DFT results

[r2SCAN meta-GGA] Mg at the Σ7(321)[-111] symmetric tilt GB in fcc Ir, substituting for Ir, 1.21 solute atoms per nm²: shortest Mg-Ir distance = 2.68 Å, Bader charge of the Mg solute = 1.65 e, expansion normal to the boundary, relative to the clean one = 0.02 Å
[HSE06 on r2SCAN geometries] amorphous Ga2O3, O atom (bonded to 3 Ga; 2.73 Å from the defect) at interstitial H (charge -1; as a hydroxyl; nearest metals Ga at 2.4 Å, Ga at 2.4 Å, Ga at 2.6 Å, Ga at 2.6 Å and Ga at 2.6 Å) (remark: such values missed their lab check; a learned potential made the glass; metals trap two of the electrons; includes a lasting rearrangement of the glass): quadrupole coupling C_Q of ¹⁷O = 5.91 MHz
[r2SCAN on HSE06 geometries] ordered Hf0.5Zr0.5O2 in Pc, Sr replacing Hf neighboring C replacing O (Sr_Hf–C_O), polar orthorhombic phase, Hf and Zr in alternate (001) planes, charge +1, spin 1/2, on the O site with 2 Hf and 2 Zr at a mean 2.19 Å, about C1 symmetry, nucleus: Zr with 6 O at 2.03 to 2.31 Å and 1 C at 2.28 Å, 2.28 Å from the atom with the most spin (remark: this charge is never the stable one): quadrupole coupling eQVzz/h of ⁹¹Zr = 62.7 MHz, net spin on the atom (in its Voronoi cell) = 0.093 electrons
[r2SCAN meta-GGA] N-decorated V_O near the interface of amorphous Al2O3 on ZnO(11-20), 0.5 Å into the amorphous Al2O3 from interface 1 (remark: one site in one model; a lower structure may be missing; includes a wider rearrangement of the stack; not checked against measurements): binding energy (positive if bound) relative to a free N atom (charge +2 before and after) = 1.70 eV, binding energy (positive if bound) relative to a free N atom (Fermi level at the VBM of ZnO) = 1.70 eV, binding energy (positive if bound) relative to a free N atom (Fermi level at mid-gap of ZnO) = 2.30 eV
[GGA-PBEsol] Cr at the Ru(0001)/TiN(111) coincidence interface with Ti-terminated TiN, one solute atom per 1.01 nm², matched at 16:13 surface cells, rotated by 13.9°, TiN strained by 0.3% and 0.3% (remark: the same calculation in r2SCAN missed its lab check; an idealized interface, with no sites tried inside the TiN; the conductor would break within itself first): Rice-Wang change in the work of separation per solute atom (negative if embrittling) (solute on the TiN fracture surface) = 1.54 eV
[PBEsol on HSE06 geometries] monoclinic HfO2 in P21/c, La on Hf's site next to Ta on Hf's site, charge -1, spin 1/2, about C1 symmetry: net spin on all the Hf atoms = 0.15 electrons, net spin on all the La atoms = 0.01 electrons, net spin on all the O atoms = 0.30 electrons, net spin on all the Ta atoms = 0.54 electrons
[r2SCAN meta-GGA] F at the Σ11 (332)[1-10] STGB of Cu (fcc), substituting for Cu, 3.34 solute atoms per nm² (remark: the solute changed the boundary's structure): shortest F-Cu distance = 2.03 Å, shortest F-F distance = 2.53 Å, Bader charge of the F solute = -0.74 e, expansion normal to the boundary, relative to the clean one = -0.07 Å
[RPBE at r2SCAN's lattice] monoclinic ZrO2 in P21/c, N on O's site next to Sr on Zr's site, charge +3, at a 3-fold site of O, C1 symmetry: mean distance from N to 2 O neighbours (for the defect's N) = 1.286 Å
[optB88-vdW//rev-vdW-DF2] the reaction IrCl(CO)3* → IrCl(CO)2* + CO* on Si-terminated IrSi(011) (axes b < a < c) precovered with 10.2 H per nm², 1.57 nm² cell (remark: the same calculation in rev-vdW-DF2 missed its lab check on clean surfaces' barriers; the layer rearranges into a higher form than its reference, and a lower one may exist): activation barrier from the adsorbed reactant = 0.02 eV, energy of the transition state relative to the gas-phase reactant = -1.87 eV, energy of the transition state less that on the clean surface, both relative to the gas = 0.95 eV
[HSE06 hybrid DFT] wurtzite BeO, O vacancy neighboring Li replacing Be (V_O–Li_Be), in its lowest form at each charge (remark: not checked against measurements): transition level above the valence band top at a hydrostatic volume change of -1.5% (+1/0) = 4.516 eV, transition level above the valence band top at a hydrostatic volume change of +1.5% (+1/0) = 4.640 eV, transition level above the valence band top at -2% biaxial strain in the (001) plane (+1/0) = 4.398 eV, transition level above the valence band top at +2% biaxial strain in the (001) plane (+1/0) = 4.660 eV, transition level above the valence band top at -1% strain under uniaxial stress along [100] in the most favourable orientation (+1/0) = 4.558 eV, transition level above the valence band top at +1% strain under uniaxial stress along [100] in the most favourable orientation (+1/0) = 4.606 eV
[HSE06 hybrid DFT] C dangling bond with three Si neighbors and an added F atom near the 4H-SiC(11-20)/SiO2 interface, 0.9 Å into the 4H-SiC from interface 2 (remark: one site in one model; the passivant doesn't stay bonded at the defect; the defect moves or rebonds away from this site; its rebonding leaves an atom further out short of a bond; its depth differs with its charge): net spin moment (charge state -2) = 0.00 μB, length of the F atom's shortest bond, to Si (charge state -2) = 1.613 Å, intrinsic atomic orbital (IAO) charge of the F atom (charge state -2) = -0.56 e
[r2SCAN meta-GGA] In-Zn-O in the amorphous phase (In:Zn at. ratio 1:3), Zn atom (bonded to 4 O; 2.75 Å from the defect) at an O vacancy holding one H (charge -1; as H on metal; the missing O was bonded to 3 In and 1 Zn; nearest metals In at 1.6 Å, In at 2.0 Å, Zn at 2.3 Å, In at 2.7 Å and In at 3.6 Å) (remark: not checked against measurements; a learned potential made the glass; it may ionize in a larger cell; metals trap two of the electrons, and in HSE06 such forms are almost never as stable as charge +1; without the cell's charged background, about 0.2 eV higher per unit of positive charge; with the core hole its sign may differ): initial-state Zn 1s binding-energy shift (relative to its element's mean in the defect-free film) = -0.17 eV, initial-state Zn 1s binding-energy shift (relative to the same atom without the defect) = 0.01 eV
[r2SCAN molecular dynamics] Si(100)(2×1) with H–Si–Si–H dimers after replacement of H by Br to a coverage of 1.7 × 10¹⁴ atoms/cm², recoil ejection of SiBr from the surface, kick along the outward normal to the group SiBr as a whole, which has 3 Si-Si bonds to the surface and whose Si lies 2.08 Å below the highest atom, 1.18 nm² cell at 0 K, one trajectory after a recoil of 19.06 eV: angle of its flight from the normal (as the Si comes clear) = 46 degrees, kinetic energy of its lateral motion (as the Si comes clear) = 0.27 eV, kinetic energy of the slab (as the Si comes clear) = 0.82 eV, largest displacement in the slab (as the Si comes clear) = 0.79 Å
[HSE06 + one-dimensional multiphonon theory] bixbyite In2O3 in Ia-3, Pd on In's site, on the In site with 6 O neighbours at a mean 2.18 Å, net spin 0 μB at charge +1 and 1 μB at charge 0 (remark: other routes probably dominate; such values missed their lab check badly, and real capture can be far faster): direct multiphonon capture cross-section at 300 K (electron capture at charge +1) = 2.6e-18 cm², direct multiphonon capture cross-section at 150 K (electron capture at charge +1) = 4.7e-19 cm², direct multiphonon capture cross-section at 450 K (electron capture at charge +1) = 6.8e-18 cm², direct multiphonon capture coefficient at 300 K (electron capture at charge +1) = 6.4e-11 cm³/s, activation energy of the capture cross-section near 300 K (electron capture at charge +1) = 0.07 eV
[HSE06-D3(BJ)//r2SCAN+rVV10] GaAs(110):OH,H (one OH per top Ga, one H per top As), etch step *Ga + *AsH + HCl(g) + H2O(g) → *Ga-Cl + *AsH-H + H2O(g) (HCl splitting its H-Cl bond over Ga and AsH, with H2O as the proton's relay), 1.35 nm² cell (remark: not checked against measurements; the surface is metastable, as it has a lower form): co-adsorption energy of both molecules before reaction (negative if bound) = -1.12 eV, reaction energy (from the separated reactants to the separated products) = -0.05 eV
[rev-vdW-DF2] Hf substituted for one Si atom in the top plane of the Si-terminated C49-TiSi2(021) surface, axes a < c < b (remark: this method missed its lab check on pure metals; the real surface would probably be partly covered by its own adatoms; metastable, as the impurity lies lower away from the site): substitution energy (Hf taken from solid Hf, Si returned to solid Si) = 0.94 eV, segregation energy (from the like site 5.4 Å deep, negative if this site is favored) = -0.34 eV
[HSE06 hybrid DFT] GaN, F replacing N neighboring Ca replacing Ga (F_N–Ca_Ga), charge 0, spin 1/2, about C1 symmetry, nucleus: F with 2 Ga at 1.96 to 1.98 Å and 1 Ca at 2.18 Å, part of the defect, 2.65 Å from the atom with the most spin (remark: this charge is never the stable one; in a test radical the isotropic part was over 25% off the all-electron value): principal ¹⁹F hyperfine value (smallest in size) = 753 MHz, principal ¹⁹F hyperfine value (middle in size) = 760 MHz, principal ¹⁹F hyperfine value (largest in size) = 997 MHz, core-polarization part of the isotropic ¹⁹F hyperfine coupling = -38.4 MHz
[r2SCAN meta-GGA] NbC in Fm-3m, Ti replacing Nb (Ti_Nb), rich limits set by the pure elements or spontaneous vacancies, ignoring other compounds (remark: not checked against measurements): solution energy (Nb-rich, Ti from bulk Ti) = -2.25 eV, solution energy (C-rich, Ti from bulk Ti) = -2.31 eV
[rev-vdW-DF2] RhH(CO)4 on Rh(111) with 6.0 preadsorbed NH per nm², 1.01 nm² cell (remark: a bond is so stretched that an adsorbate may be little more than its pieces; the layer rearranges into a higher form than its reference, and a lower one may exist; an adsorbed state may be short-lived; it may split as it lands): net Bader charge on the adsorbate = -0.79 e, work function change on adsorption = 1.26 eV, highest harmonic wavenumber of the adsorbate = 2002 cm-1
[optB86b-vdW on r2SCAN geometries] RuSi in Pm-3m, Os replacing Ru (Os_Ru) (remark: not checked against measurements): solution energy (against bulk Os and bulk Ru) = 0.60 eV
[rev-vdW-DF2] SiHCl3 adsorbed on Si-terminated CoSi2(111) precovered with 3.4 (EtCp) per nm², 1.49 nm² cell (remark: the layer has a lower arrangement that the search missed): Cl-Si bond length within the adsorbate = 2.05 Å, Si-H bond length within the adsorbate = 1.47 Å
[PBEsol on r2SCAN+rVV10 geometries] a free-standing (0001) film of 4 cation layers cut from hexagonal (P-3m1) La2O3, indexed on a 3.9 × 3.9 × 6.1 Å cell, 2×2 cell, with 3 NH3 taken up on each face per 53 Å² cell (remark: not checked against measurements): surface energy (mean of both faces, relative to the crystal and free NH3 at 0 K) = 0.31 J/m2, energy relative to the bulk hexagonal (P-3m1) phase and free NH3 at 0 K = 128.9 meV per cation, energy change from the bare film (per NH3 taken up, negative if favorable) = -0.539 eV
[rev-vdW-DF2] WO2Cl2 on Si-terminated tetragonal WSi2(112) with 7.2 preadsorbed H atoms per nm², 1.24 nm² cell (remark: the layer rearranges into a higher form than its reference, and a lower one may exist): net Bader charge on the adsorbate = -1.87 e, work function change on adsorption = 0.21 eV, highest harmonic wavenumber of the adsorbate = 644 cm-1
[PBEsol on HSE06 geometries] GaP, Cr replacing Ga (Cr_Ga), charge 0, spin 3/2, about C3v symmetry, nucleus: Ga with 4 P at 2.35 to 2.36 Å, 3.81 Å from the atom with the most spin, mean of 3 alike (remark: the isotropic part lacks core polarization): isotropic ⁶⁹Ga hyperfine coupling a = 17.0 MHz, axial ⁶⁹Ga hyperfine coupling b (A∥ = a + 2b) = 0.35 MHz
[r2SCAN meta-GGA] InP in F-43m, In-site As in the core of the 30° In-core Shockley partial, Burgers vector 1/6⟨112⟩, line along ⟨110⟩, glide plane (111), core structure: glide set, with its core atoms paired along the line, one defect per 16.7 Å of line (remark: not checked against measurements; includes the potential of a charged line, which depends on the cell): transition level above the bulk valence band (+2/+1, at the core) = 0.84 eV
[RPBE//r2SCAN+rVV10] clean AlN(0001) with a 2×2 Al-adatom reconstruction, reaction GaCl3(g) → GaCl2* + Cl* (dissociative adsorption; GaCl2 goes to the Al rest atom and Cl to the Al adatom) at an adatom and the nearest rest atom (bare Al and bare Al), 1.00 nm² cell (remark: not checked against measurements; other bonds change too): reaction energy (from the separated reactants to the product) = -3.59 eV
[ωB97X-D3(BJ)] gaseous Hf(CF3)(NMe2)3⁺, doublet, rearranged, cation of: tris(dimethylamido)(trifluoromethyl)hafnium: Hirshfeld charge on the Hf atom = 0.74 e, Hirshfeld spin population on the Hf atom = -0.01
[r2SCAN meta-GGA] Ga-Zn-O in the amorphous phase (Ga:Zn at. ratio 5:1), Zn atom (with a share of the trapped electrons; neighbours O at 1.95, 2.08 and 2.39 Å; nearest metal Ga at 2.36 Å; 2.25 Å from the defect) at interstitial H (charge -1; as a hydroxyl; nearest metals Zn at 2.2 Å, Ga at 2.6 Å, Ga at 2.7 Å, Ga at 2.8 Å and Ga at 2.9 Å) (remark: not checked against measurements; a learned potential made the glass; metals trap two of the electrons; includes a lasting rearrangement of the glass; without the cell's charged background, about 0.2 eV higher per unit of positive charge; with the core hole its sign may differ): initial-state Zn 1s binding-energy shift (relative to its element's mean in the defect-free film) = 0.89 eV, initial-state Zn 1s binding-energy shift (relative to the same atom without the defect) = 0.88 eV
[DFT-LDA] polar orthorhombic ZrO2 (space group 29) with cation-site Ho at 6.25% and compensating O vacancies on 1.56% of the O sublattice, stress-free, one quasi-random Zr30Ho2O63 cell, single domain, axis 1 the long one and 3 along the polarization as counted from fluorite (remark: not checked against measurements): elastic constant C44 = 80 GPa, elastic constant C55 = 80 GPa, elastic constant C66 = 114 GPa
[ωB97M-V//ωB97X-D3(BJ)] gas-phase protolysis Ta(N(CH3)2)5 + CH3OH → Ta(N(CH3)2)4(CH3O) + HN(CH3)2 (remark: this method missed its lab check on activation energies): activation enthalpy at 298 K (from separated reactants, singlet path) = -23.3 kJ/mol
[DD-PBE0] interstitial H in amorphous In-Sn oxide (In:Sn = 5:1), Fermi level at the conduction band minimum, against ½H2 (remark: a learned potential made the glass; not checked against measurements): standard deviation over samples of the formation energy at the most stable site (charge +1) = 0.08 eV, standard deviation over samples of the formation energy at the most stable site (charge -1, counting only the hydride at -1) = 0.30 eV
[PBEsol on HSE06 geometries] beta-SiC, Ga replacing Si (Ga_Si), 3C polytype, charge 0, spin 1/2, about C3v symmetry, nucleus: C with 4 Si at 1.88 to 1.89 Å, 6.31 Å from the atom with the most spin, mean of 3 alike: isotropic ¹³C hyperfine coupling a = 1.55 MHz, axial ¹³C hyperfine coupling b (A∥ = a + 2b) = 1.68 MHz, net spin on the atom (in its Voronoi cell) = 0.015 electrons